Calculated properties

Compound	Space group	Case	Theory	Remark	Result
Cs3RbOI2	Immm	+2% (001) biaxial strain	LDA	-	elastic strain energy 3.165 meV per atom; ⟨σ∥⟩ (tension positive) 0.625 GPa
Co3Ni4	I4/mmm	+1.6% uniaxial strain parallel to [001]	PET-OMat-S (machine-learned potential)	-	elastic strain energy 1.456 meV per atom; uniaxial stress (tension positive) 2.700 GPa
NiAgGa4	P4/mmm	-1% uniaxial strain along [001]	r2SCAN	doubtful	elastic strain energy 0.270 meV per atom
Zn4TeSSe2	Cm	-1.2% uniaxial strain along [010]	PBEsol	-	elastic strain energy 0.987 meV per atom; uniaxial stress (tension positive) -0.992 GPa
Rh2RuAl4	R3m	(0001) biaxial strain, ε∥ = +2%, ε⊥ = 0	PET-OMat-S (machine-learned potential)	-	elastic strain energy 11.14 meV per atom; ⟨σ∥⟩ (tension positive) 5.778 GPa
Ti2Ga	Cmcm	shear strain of +4.5% between the [001] and [100] directions	PBEsol	-	elastic strain energy 8.369 meV per atom; τ 3.653 GPa
MgGa	C2/m	+1.6% uniaxial strain parallel to [001]	PBEsol	doubtful	elastic strain energy 1.057 meV per atom
BaRu2Ga5	Immm	-0.5% biaxial strain in the (001) plane	MACE-MPA-0 (machine-learned potential)	-	elastic strain energy 0.344 meV per atom; ⟨σ∥⟩ (tension positive) -0.535 GPa
Mo3RuCN	Imm2	-1% uniaxial strain parallel to [100]	r2SCAN	-	elastic strain energy 1.904 meV per atom; uniaxial stress (tension positive) -4.945 GPa
Ti4Mn3Rh	P4/mmm	-4.5% uniaxial deformation along [110], cell otherwise fixed	MACE-MPA-0 (machine-learned potential)	-	elastic strain energy 24.64 meV per atom; uniaxial stress (tension positive) -13.56 GPa
Co3NiCu2	P4mm	-0.5% (001) biaxial strain	PET-OMat-S (machine-learned potential)	-	elastic strain energy 0.360 meV per atom; ⟨σ∥⟩ (tension positive) -1.043 GPa
Pb2CdSn2S5	R-3m	-0.5% (0001) biaxial strain	r2SCAN	-	elastic strain energy 0.403 meV per atom; ⟨σ∥⟩ (tension positive) -0.470 GPa
In3Ga5Se5S3	P3m1	+0.75% biaxial strain in the (0001) plane	PET-OMat-S+D3(BJ) (machine-learned potential)	-	elastic strain energy 0.888 meV per atom; ⟨σ∥⟩ (tension positive) 0.749 GPa
In5AlP4Sb2	Cm	+0.5% uniaxial strain parallel to [010]	optPBE-vdW	-	elastic strain energy 0.154 meV per atom; uniaxial stress (tension positive) 0.352 GPa
Mg2Ti2Ir2InAl	P-4m2	(001) biaxial strain, ε∥ = +1%, ε⊥ = 0	MACE-MPA-0 (machine-learned potential)	-	elastic strain energy 3.112 meV per atom; ⟨σ∥⟩ (tension positive) 3.019 GPa
M'-YTaO4	-	shear strain of +1.2% between the [100] and [010] directions	BEEF-vdW	-	elastic strain energy 0.359 meV per atom; τ 0.742 GPa
Ca3SiO	Imma	+2% uniaxial strain parallel to [100]	LDA	-	elastic strain energy 3.256 meV per atom; uniaxial stress (tension positive) 2.655 GPa
ε-Bi2O3	Pccn	(001) biaxial strain, ε∥ = -3.6%, ε⊥ = 0	CHGNet 0.3.0 (machine-learned potential)	doubtful: it relaxed to a cell whose proportions differ from the given one's by over 8%	elastic strain energy 10.18 meV per atom; ⟨σ∥⟩ (tension positive) -2.312 GPa
HT-TiPtGe	-	-0.75% (001) biaxial strain	PET-OMat-S (machine-learned potential)	-	elastic strain energy 1.484 meV per atom; ⟨σ∥⟩ (tension positive) -2.019 GPa
Ti3Co5Al2	P4/mmm	+1.2% (001) biaxial strain	PBEsol	-	elastic strain energy 2.874 meV per atom; ⟨σ∥⟩ (tension positive) 3.238 GPa
CuAg3Mo2Te8	F222	+1% (010) biaxial strain	r2SCAN+rVV10	-	elastic strain energy 1.145 meV per atom; ⟨σ∥⟩ (tension positive) 0.620 GPa
rorisite (CaFCl)	P4/nmm	+1.2% biaxial strain in the (001) plane	PBEsol	-	elastic strain energy 1.172 meV per atom; ⟨σ∥⟩ (tension positive) 0.939 GPa
Y4CoNi3Sn2	Cm	-1.5% biaxial strain in the (010) plane	PET-MAD-S 1.6 (machine-learned potential)	-	elastic strain energy 3.131 meV per atom; ⟨σ∥⟩ (tension positive) -1.610 GPa
FeCo3Pd	P-1	+1% uniaxial strain parallel to [010]	MACE-MPA-0 (machine-learned potential)	-	elastic strain energy 0.693 meV per atom; uniaxial stress (tension positive) 1.833 GPa